Calculated properties

HSE06 predicts that the Ba_Ca defect in K2NiF4-type Ca₂SiO₄ (1 of 10 replaced) has a calculated widest DOS gap near the Fermi level EF of 5.916 eV and a calculated HOMO-LUMO energy gap ΔEHL of 5.916 eV.